According to r2SCAN meta-GGA, a Zn atom (bonded to 3 O; to 4 O without the defect; 2.21 Å from the defect) at an O vacancy (charge 0; the missing O was bonded to 1 In and 3 Zn; nearest metals Zn at 1.7 Å, In at 1.8 Å, Zn at 2.1 Å, Zn at 2.2 Å and Zn at 3.2 Å) in In-Zn-O in the amorphous phase (In:Zn at. ratio 1:5) (remark: such values missed their lab check; a learned potential made the glass; includes a lasting rearrangement of the glass) has a C_Q(⁶⁷Zn) of 34.2 MHz and an asymmetry parameter η of the electric field gradient tensor of 0.44.

According to r2SCAN meta-GGA, a Zn atom (bonded to 4 O; 2.35 Å from the defect) at interstitial H (charge -1; as a hydroxyl; nearest metals Zn at 2.2 Å, Zn at 2.4 Å, Zn at 2.5 Å, In at 2.7 Å and In at 2.7 Å) in In-Zn-O in the amorphous phase (In:Zn at. ratio 1:2) (remark: such values missed their lab check; a learned potential made the glass; metals trap two of the electrons, and in HSE06 such forms are almost never as stable as charge +1; includes a lasting rearrangement of the glass) has a C_Q(⁶⁷Zn) of -10.3 MHz and an asymmetry parameter η of the electric field gradient tensor of 0.58.

At the LAK on r2SCAN geometries level, a Zn atom (bonded to 4 O; 3.57 Å from the defect) at an O vacancy (charge +2; the missing O was bonded to 2 In and 2 Zn; nearest metals Zn at 2.4 Å, In at 2.5 Å, Zn at 2.7 Å, In at 2.8 Å and Zn at 2.9 Å) in In-Zn-O in the amorphous phase (In:Zn at. ratio 1:1) (remark: such values missed their lab check; a learned potential made the glass) shows a C_Q(⁶⁷Zn) of -24.3 MHz.

At the HSE06 on r2SCAN geometries level, a Zn atom (bonded to 5 O; 3.58 Å from the defect) at interstitial H (charge -1; as H on metal; nearest metals In at 1.9 Å, In at 1.9 Å, In at 2.5 Å, In at 3.1 Å and In at 3.4 Å) in In-Zn-O in the amorphous phase (In:Zn at. ratio 2:1) (remark: such values missed their lab check; a learned potential made the glass; the structure isn't a minimum in HSE06; usually not the lowest form at this charge; includes a lasting rearrangement of the glass) shows a C_Q(⁶⁷Zn) of -17.7 MHz.

According to r2SCAN meta-GGA, a Zn atom (bonded to 4 O at 1.89 to 2.13 Å) in amorphous Ga-Zn oxide (Ga:Zn = 1:2) (defect-free, quenched sample 5) (remark: such values missed their lab check; a learned potential made the glass) has a C_Q(⁶⁷Zn) of -24.3 MHz and an asymmetry parameter η of the electric field gradient tensor of 0.69.

At the HSE06 on r2SCAN geometries level, a Zn atom (bonded to 4 O at 1.97 to 2.02 Å) in amorphous Ga-Zn oxide (Ga:Zn = 2:1) (defect-free, quenched sample 6) (remark: such values missed their lab check; a learned potential made the glass; the sign means little, as η is near 1) shows a C_Q(⁶⁷Zn) of -5.9 MHz.

According to r2SCAN meta-GGA, a Zn atom (bonded to 4 O at 1.93 to 2.13 Å) in amorphous InGaZnO_x (In/Ga/Zn molar ratio 1/1/4) (quenched sample no. 6, free of defects) (remark: such values missed their lab check; a learned potential made the glass) has a C_Q(⁶⁷Zn) of 28.8 MHz and an asymmetry parameter η of the electric field gradient tensor of 0.26.

At the HSE06 on r2SCAN geometries level, a Zn atom (bonded to 5 O at 1.94 to 2.23 Å) in amorphous InGaZnO_x (In/Ga/Zn molar ratio 1/4/1) (quenched sample no. 6, free of defects) (remark: such values missed their lab check; a learned potential made the glass) shows a C_Q(⁶⁷Zn) of 13.5 MHz.

At the r2SCAN meta-GGA level, a Zn atom (bonded to 4 O; 3.88 Å from the defect) at interstitial H (charge +1; as a hydroxyl; nearest metals Zn at 2.2 Å, Zn at 2.6 Å, Ga at 2.7 Å, Ga at 2.8 Å and In at 2.9 Å) in amorphous InGaZnO_x (In/Ga/Zn molar ratio 1/2/1) (remark: such values missed their lab check; a learned potential made the glass) shows a C_Q(⁶⁷Zn) of 17.5 MHz and an asymmetry parameter η of the electric field gradient tensor of 0.89.

At the r2SCAN meta-GGA level, a Zn atom (bonded to 5 O; 3.75 Å from the defect) at an O vacancy with one H 2.3 Å away (charge -1; as H on metal; the missing O was bonded to 3 In and 1 Ga; the metals nearest to the vacant site are In at 1.9 Å, In at 1.9 Å, Ga at 2.1 Å, In at 2.6 Å and Ga at 3.6 Å) in amorphous InGaZnO4 (remark: such values missed their lab check; a learned potential made the glass; it may ionize in a larger cell; metals trap two of the electrons, and in HSE06 such forms are almost never as stable as charge +1) shows a C_Q(⁶⁷Zn) of -16.5 MHz and an asymmetry parameter η of the electric field gradient tensor of 0.51.

According to LAK on r2SCAN geometries, a Zn atom (with a share of the trapped electrons; neighbours O at 1.94, 1.99 and 2.08 Å; nearest metal Zn at 2.43 Å; 4.3 Å from the defect) at an O vacancy holding one H (charge -1; as H on metal; the missing O was bonded to 2 Ga and 2 Zn; nearest metals Ga at 1.8 Å, Zn at 2.2 Å, Ga at 2.4 Å, Zn at 3.3 Å and Ga at 3.6 Å) in amorphous In-Ga-Zn oxide (In:Ga:Zn = 1:3:2) (remark: such values missed their lab check; a learned potential made the glass; metals trap two of the electrons, and in HSE06 such forms are almost never as stable as charge +1; the sign means little, as η is near 1) has a C_Q(⁶⁷Zn) of -14.9 MHz and an asymmetry parameter η of the electric field gradient tensor of 0.88.

At the r2SCAN meta-GGA level, a Zn atom (bonded to 5 O; 3.91 Å from the defect) at an O vacancy with one H 4.1 Å away (charge -1; as H on metal; the missing O was bonded to 1 In and 3 Zn; the metals nearest to the vacant site are In at 1.4 Å, Zn at 1.8 Å, Zn at 2.1 Å, Zn at 2.7 Å and Zn at 3.3 Å) in In-Zn-O in the amorphous phase (In:Zn at. ratio 1:3) (remark: such values missed their lab check; a learned potential made the glass; it may ionize in a larger cell; metals trap two of the electrons, and in HSE06 such forms are almost never as stable as charge +1) shows a C_Q(⁶⁷Zn) of 19.8 MHz and an asymmetry parameter η of the electric field gradient tensor of 0.47.

At the r2SCAN meta-GGA level, a Zn atom (bonded to 5 O; 3.14 Å from the defect) at an O vacancy holding one H (charge +1; as H on metal; the missing O was bonded to 4 Zn; nearest metals Zn at 1.9 Å, Zn at 2.0 Å, Zn at 2.0 Å, Zn at 2.4 Å and Zn at 3.1 Å) in Ga-Zn-O in the amorphous phase (Ga:Zn at. ratio 1:5) (remark: such values missed their lab check; a learned potential made the glass) shows a C_Q(⁶⁷Zn) of -17.5 MHz and an asymmetry parameter η of the electric field gradient tensor of 0.08.

According to HSE06 on r2SCAN geometries, a Zn atom (bonded to 4 O; 3.85 Å from the defect) at an O vacancy (charge 0; the missing O was bonded to 1 Ga and 3 Zn; nearest metals Zn at 1.5 Å, Ga at 1.6 Å, Zn at 2.0 Å, Zn at 2.7 Å and Zn at 3.5 Å) in amorphous InGaZnO_x (In/Ga/Zn molar ratio 1/3/6) (remark: such values missed their lab check; a learned potential made the glass) has a C_Q(⁶⁷Zn) of 22.3 MHz.

At the r2SCAN meta-GGA level, a Zn atom (bonded to 4 O at 1.94 to 2.10 Å) in Ga-Zn-O in the amorphous phase (Ga:Zn at. ratio 1:1) (quenched sample no. 7, free of defects) (remark: such values missed their lab check; a learned potential made the glass) shows a C_Q(⁶⁷Zn) of 11.4 MHz and an asymmetry parameter η of the electric field gradient tensor of 0.68.

According to LAK on r2SCAN geometries, a Zn atom (bonded to 4 O and 1 H; to 6 O without the defect; 1.92 Å from the defect) at an O vacancy holding one H (charge -1; as H on metal; the missing O was bonded to 1 In and 3 Zn; nearest metals Zn at 1.7 Å, Zn at 1.9 Å, In at 2.0 Å, Zn at 2.1 Å and Zn at 3.3 Å) in amorphous In-Ga-Zn oxide (In:Ga:Zn = 3:1:2) (remark: such values missed their lab check; a learned potential made the glass; it may ionize in a larger cell; metals trap two of the electrons, and in HSE06 such forms are almost never as stable as charge +1) has a C_Q(⁶⁷Zn) of 24.6 MHz.